amorphous SiO2 with 4.1 OH per nm², carrying the product of O-H* + Mo(C6H6)2 → O-Mo(C6H6)(C6H6·H)*, H2 adsorbed, 1.45 nm² cell
functional: r²SCAN+rVV10
remark: not checked against measurements; one patch of a glass that a learned potential made; the precursor's own reaction is doubtful; the slab has a lower form
molecular adsorption energy (negative if bound): -0.09 eV